Computed values

With DFT (r2SCAN), we obtain for CsPH2 (space group Cmcm, orthorhombic) a net magnetic moment of 0.00 μB/atom.